In(101) [I4/mmm] on a Fe₃O₄(111) [Fd3̄m] substrate by r²SCAN+rVV10 -> work of separation 1.30 J/m², shortest distance across 2.23 Å, contact potential -1.25 eV